Simulation summary

Q: What does r2SCAN+U give for monoclinic CuBaB2O5 in C2 (remark: the magnetic order is undecided)?
A: The magnetic moment per atom is 0.11 Bohr magnetons per atom.

Task: estimate the r2SCAN+rVV10 result for hexagonal Ba3BO3P in P63/mmc.
Answer: theoretical density 4.73 g/cc and cohesive energy (E_coh) 5.68 eV per atom